Simulation summary

Crystal  Symmetry  Case  Method  Remark  Surface energy [J/m²]
Mg2Sb2Te5  P-3m1  (0001) surface  r²SCAN  -  0.04
LiBa4Ge2ON5(1-11) slab  P-1, No. 2  -  r²SCAN  -  0.57
Tl2ZrTa2WO11(110) slab  P-1, No. 2  -  r²SCAN  -  0.94
intermetallic RbAu2Ga(001) slab  Pmna, No. 53  -  r²SCAN  -  0.25
cesium copper indium telluride Cs2Cu2In2Te5  I-4, No. 82  (101) surface plane  r2SCAN+rVV10  -  0.33
bismuth magnesium selenide BiMgSe2  R-3m, No. 166  (10-14) surface plane  r2SCAN+rVV10  perhaps lowered by a distortion  0.15
La2Lu(BO3)3(011) slab  P21/c, No. 14  -  r²SCAN  -  0.81
CdZnSb3As  P41  (210) surface  r²SCAN  -  0.47
CaPrMgFeO6(11-1) slab  P21, No. 4  -  r²SCAN  may be polar  1.57
Cu2AuGa8  P4/mmm  (111) surface  r²SCAN  -  0.83
ZnSi2PN5(001) slab  P21, No. 4  -  r²SCAN  -  1.51
barium calcium tungsten oxide BaCa2WO6  R3, No. 146  (11-26) surface plane  r2SCAN+U  -  1.09
cesium zinc thallium germanide Cs6ZnTl6Ge6  Pa-3, No. 205  (110) surface plane  r²SCAN  -  0.20
NaCl-type CdTe(221) slab  -  -  r2SCAN+rVV10  perhaps lowered by a distortion  0.49
YGe3  Cmcm  (150) surface  r2SCAN+rVV10  -  1.15
intermetallic PtAg(10-11) slab  P-6m2, No. 187  -  r²SCAN  -  1.44
intermetallic AuCd2Zn(311) slab  Fm-3m, No. 225  -  r²SCAN  -  0.24
barium palladium antimonide BaPd2Sb2  P4/nmm, No. 129  (100) surface plane  r²SCAN  -  0.66
Zr5Mo  C2/m  (010) surface  r²SCAN  -  1.73
strontium aluminum rhodium oxide Sr2AlRhO6  P63/mmc, No. 194  (11-21) surface plane  r²SCAN  perhaps lowered by a distortion  1.15
intermetallic CoNiPt(013) slab  Imm2, No. 44  -  r²SCAN  -  1.94
Cs2GeCl2F2(011) slab  Pnma, No. 62  -  r2SCAN+rVV10  -  0.27
erbium nickel phosphide ErNi2P2  I4/mmm, No. 139  (114) surface plane, non-spin-polarized  r²SCAN  -  1.33
Al3Te5  P21/c  (201) surface  r²SCAN  perhaps lowered by a distortion  0.31
cesium rubidium potassium antimonide CsRbKSb  F-43m, No. 216  (111) surface plane  r2SCAN+rVV10  -  0.28
Cs4Fe3AuAl3H18(140) slab  P-1, No. 2  non-spin-polarized  r2SCAN+rVV10  -  0.21
intermetallic NdBi2(001) slab  Cmcm, No. 63  -  r2SCAN+rVV10  -  0.66
β-cristobalite-type GeO2  I-42d  (211) surface  r²SCAN  may be polar  1.24
thorium tin oxide Th10Sn3O26  P2/c, No. 13  (110) surface plane  r²SCAN  -  1.79
InNb3Te2I6(11-20) slab  P3m1, No. 156  -  r2SCAN+rVV10  -  0.36
Cu2ZnSnS4  Pmn21  (110) surface  r²SCAN  -  0.34
potassium tin bromide KSn2Br5  I4/mcm, No. 140  (110) surface plane  r2SCAN+rVV10  -  0.24